DFT results

hybrid DFT (HSE06) predicts that the Li interstitial at the interface between Ge and the Si(110) substrate (1.59×10¹⁴ cm⁻²) has a segregation energy (from the interior of Si) of -0.08 eV, a segregation energy (from the interior of Ge) of 0.02 eV and a partition energy (inside Ge less inside Si) of -0.10 eV.
DFT (r2SCAN) gives P substituting for Si at the NiSi2(001)/Si(001) interface (0.84×10¹⁴ cm⁻²) (remark: an idealized interface; this method failed its lab check) a segregation energy (from the interior of Si) of -0.33 eV and a segregation energy (from the interior of NiSi2) of -0.66 eV.
DFT (r2SCAN) predicts that S in place of As at the interface of Al0.5Ga0.5As on GaAs(001) (1.56×10¹⁴ per cm²) has a segregation energy (from the interior of GaAs) of -0.17 eV, a segregation energy (from the interior of Al0.5Ga0.5As) of 0.01 eV and a partition energy (inside Al0.5Ga0.5As less inside GaAs) of -0.18 eV.
DFT (r2SCAN) gives Er in place of Ti at the interface of C49-TiSi2(010) on Si0.5Ge0.5(001) (0.81×10¹⁴ per cm²) (remark: an idealized interface; this method failed its lab check) a segregation energy (from the interior of C49-TiSi2) of -1.32 eV and a shift of the electron barrier (doped less clean) of 0.01 eV.
hybrid DFT (HSE06) gives Tl in place of Ge or Si at the interface of Si0.5Ge0.5 on Si(111) (1.95×10¹⁴ per cm²) (remark: the alloy is an ordered stand-in) a segregation energy (from the interior of Si) of -0.25 eV, a segregation energy (from the interior of Si0.5Ge0.5) of 0.02 eV and a partition energy (inside Si0.5Ge0.5 less inside Si) of -0.27 eV.
DFT (r2SCAN) gives substitutional Ge at the SiO2/Si(110) interface, Si site, abrupt interface model (0.8×10¹⁴ cm⁻²) (remark: an idealized interface; this method failed its lab check) a segregation energy (from the interior of Si) of -0.05 eV and a potential step from the dopant (rise of SiO2's bands against Si's) of -0.02 eV.
DFT (r2SCAN) gives interstitial chlorine segregated at the NiSi0.5Ge0.5(10-1)/Si0.5Ge0.5(111) interface (1.88×10¹⁴ cm⁻²) (remark: an idealized interface; this method failed its lab check) a segregation energy (from the interior of Si0.5Ge0.5) of -2.26 eV, a segregation energy (from the interior of NiSi0.5Ge0.5) of -3.81 eV and a partition energy (inside NiSi0.5Ge0.5 less inside Si0.5Ge0.5) of 1.54 eV.
DFT (r2SCAN) gives substitutional Y on the Ti site at the C49-TiSi2(131)/Si(111) interface (0.65×10¹⁴ cm⁻²) (remark: an idealized interface; this method failed its lab check) a segregation energy (from the interior of C49-TiSi2) of -1.67 eV and a shift of the electron barrier (doped less clean) of -0.04 eV.
DFT (r2SCAN) gives interfacial B occupying Ga or In lattice sites in the In0.5Ga0.5P/GaAs(001) heterostructure (0.78×10¹⁴ cm⁻²) a segregation energy (from the interior of GaAs) of -0.05 eV, a segregation energy (from the interior of In0.5Ga0.5P) of -0.05 eV and a shift of the band offsets (In0.5Ga0.5P less GaAs) of 0.00 eV.
DFT (r2SCAN) gives interfacial H interstitial, NiSi(212) on Si(001) (1.69×10¹⁴ cm⁻²) (remark: a nearly equal site gives another shift; the contact is strongly strained; an idealized interface; this method failed its lab check) a segregation energy (from the interior of Si) of -1.42 eV, a segregation energy (from the interior of NiSi) of -0.72 eV and a partition energy (inside NiSi less inside Si) of -0.70 eV.
hybrid DFT (HSE06) gives Bi in place of Ge or Si at the interface of Ge on Si(111) (1.95×10¹⁴ per cm²) a segregation energy (from the interior of Si) of 0.00 eV, a segregation energy (from the interior of Ge) of -0.19 eV and a partition energy (inside Ge less inside Si) of 0.19 eV.
hybrid DFT (HSE06) predicts that Te in place of Si at the interface of C54-TiSi2(111) on Si(001) (1.12×10¹⁴ per cm²) (remark: an idealized interface; the same calculation in r2SCAN failed its lab check) has a segregation energy (from the interior of Si) of -2.07 eV, a segregation energy (from the interior of C54-TiSi2) of -1.20 eV, a partition energy (inside C54-TiSi2 less inside Si) of -0.88 eV and a shift of the electron barrier (doped less clean) of -0.12 eV.
DFT (r2SCAN) gives interfacial P occupying Ge or Si lattice sites in the SiO2/Si0.5Ge0.5(001) heterostructure (1.62×10¹⁴ cm⁻²) (remark: an idealized interface; this method failed its lab check) a segregation energy (from the interior of Si0.5Ge0.5) of -0.25 eV.
DFT (r2SCAN) predicts that GaP on Si(001) with Mg incorporated on Si sites at the interface (1.69×10¹⁴ cm⁻²) has a segregation energy (from the interior of Si) of -1.33 eV and a shift of the band offsets (GaP less Si) of 0.47 eV.
DFT (r2SCAN) gives C54-TiSi2(010) contact on Si(001) with P_Si at the interface (0.67×10¹⁴ cm⁻²) (remark: a nearly equal site gives another shift; the contact is strongly strained; the reference site may not be converged; an idealized interface; this method failed its lab check) a segregation energy (from the interior of Si) of -0.93 eV and a segregation energy (from the interior of C54-TiSi2) of -0.16 eV.
DFT (r2SCAN) gives Ge(111)/NiGe(101) heterointerface with P atoms occupying Ge sites (0.9×10¹⁴ cm⁻²) (remark: the reference site may not be converged; an idealized interface; this method failed its lab check) a segregation energy (from the interior of Ge) of -1.21 eV and a segregation energy (from the interior of NiGe) of -0.15 eV.
DFT (r2SCAN) predicts that F-for-O substitution at the Pt/β-Ga2O3 interface, Pt(110) on β-Ga2O3(100) (1.89×10¹⁴ cm⁻²) (remark: the reference site may not be converged; a lone dopant may differ; an idealized interface; this method failed its lab check on Si and Ge) has a segregation energy (from the interior of β-Ga2O3) of -1.37 eV.
DFT (r2SCAN) gives Te_(Ge,Si) at the C49-TiSi2(010)/Si0.5Ge0.5(001) interface (1.62×10¹⁴ cm⁻²) (remark: a lone dopant may differ; an idealized interface; this method failed its lab check) a segregation energy (from the interior of Si0.5Ge0.5) of -2.75 eV.
DFT (r2SCAN) predicts that the Ge/Si(110) heterostructure with an interfacial Ge or Si atom replaced by Tl (1.59×10¹⁴ cm⁻²) has a segregation energy (from the interior of Si) of -0.31 eV, a segregation energy (from the interior of Ge) of 0.04 eV and a partition energy (inside Ge less inside Si) of -0.35 eV.
hybrid DFT (HSE06) predicts that Bi in place of Si at the interface of MoSi2(110) on Si(001) (1.12×10¹⁴ per cm²) (remark: a nearly equal site gives another shift; the reference site may not be converged; an idealized interface; the same calculation in r2SCAN failed its lab check) has a segregation energy (from the interior of Si) of -1.04 eV, a segregation energy (from the interior of MoSi2) of -3.26 eV and a partition energy (inside MoSi2 less inside Si) of 2.22 eV.
DFT (r2SCAN) predicts that N in place of Si at the interface of CoSi2(001) on Si(001), with half a plane of Co (0.84×10¹⁴ per cm²) (remark: another sort of site lies lower; the contact is strongly strained; an idealized interface; this method failed its lab check) has a segregation energy (from the interior of Si) of -0.92 eV and a segregation energy (from the interior of CoSi2) of -2.66 eV.
DFT (r2SCAN) gives Fe_i at the β-Si3N4/Si(111) interface (1.95×10¹⁴ cm⁻²) (remark: another sort of site lies lower; an idealized interface; this method failed its lab check) a segregation energy (from the interior of Si) of -0.29 eV and a potential step from the dopant (rise of Si3N4's bands against Si's) of 0.24 eV.
DFT (r2SCAN) gives GaP on Si(001) with In incorporated on Si sites at the interface (0.84×10¹⁴ cm⁻²) a segregation energy (from the interior of Si) of -0.86 eV.
DFT (r2SCAN) gives interfacial Sc occupying Al or In lattice sites in the In0.5Al0.5As/InP(001) heterostructure (0.72×10¹⁴ cm⁻²) a segregation energy (from the interior of InP) of -0.01 eV, a segregation energy (from the interior of In0.5Al0.5As) of -0.16 eV and a shift of the band offsets (In0.5Al0.5As less InP) of 0.00 eV.